Task: estimate the rev-vdW-DF2 result for (CH3)2NNH2* dissociation into N(CH3)2* and NH2* on Ru(0001) with 5.9 preadsorbed CH3 per nm² (periodic surface cell of 1.02 square nanometres) (remark: this method missed its lab check on clean surfaces' barriers; any barrier to entering the layer is left out).
Answer: energy of the activated complex relative to the reactant in the gas phase -0.45 eV

Q: What does rev-vdW-DF2 give for MoO<sub>2</sub>Br<sub>2</sub>(ads) → MoO<sub>2</sub>Br(ads) + Br(ads) on Mo(110) at a C<sub>2</sub>H<sub>5</sub> precoverage of 3.6 nm⁻² (lateral cell area: 1.12 nm²) (remark: this method missed its lab check on clean surfaces' barriers; the saddle has no imaginary mode on a rigid slab; the layer rearranges into a higher form than its reference, and a lower one may exist)?
A: The energy of the activated complex relative to the reactant in the gas phase is -4.35 eV and the transition-state energy relative to that on the clean surface, both referenced to the gas phase is 0.83 eV.

Q: What does optB88-vdW//rev-vdW-DF2 give for the reaction IrCp(CO)2* → Ir(cyclo[CCHCHCHCH])(CO)2* + H* on Ir(211) precovered with 5.5 H per nm² (lateral cell area: 1.82 nm²) (remark: the same calculation in rev-vdW-DF2 missed its lab check on clean surfaces' barriers)?
A: The energy of the activated complex relative to the reactant in the gas phase is -2.68 eV and the transition-state energy relative to that on the clean surface, both referenced to the gas phase is 1.35 eV.

Q: What does r²SCAN+rVV10//rev-vdW-DF2 give for CH<sub>3</sub>CH<sub>2</sub>I(ads) → C<sub>2</sub>H<sub>5</sub>(ads) + I(ads) on Rh(111) at a CH<sub>2</sub>CHCH<sub>2</sub> precoverage of 3.0 nm⁻² (lateral cell area: 1.01 nm²) (remark: the same calculation in rev-vdW-DF2 missed its lab check on clean surfaces' barriers; any barrier to entering the layer is left out; the slab's lower magnetic state isn't used)?
A: The energy of the activated complex relative to the reactant in the gas phase is -0.76 eV.

Q: What does rev-vdW-DF2 give for the reaction Ni(CO)4* → Ni(CO)3* + CO* on Ni/Si-terminated NiSi(111) precovered with 7.8 Ni per nm² (1.16 nm² cell) (remark: this method missed its lab check on clean surfaces' barriers; the saddle is mainly another motion than the bond's breaking)?
A: The energy of the activated complex relative to the reactant in the gas phase is -2.57 eV.

Q: What does optB88-vdW//rev-vdW-DF2 give for F transfer to the surface (WOF<sub>4</sub>* → WOF<sub>3</sub>* + F*) on the Si-terminated (112) slab of tetragonal WSi<sub>2</sub> with a preadsorbed Cl layer of 6.4 atoms nm⁻² (lateral cell area: 1.24 nm²) (remark: the same calculation in rev-vdW-DF2 missed its lab check on clean surfaces' barriers; the layer has a lower arrangement that the search missed; the surface itself rearranges; may include a further rebuilding of the surface)?
A: The energy of the activated complex relative to the reactant in the gas phase is 0.06 eV.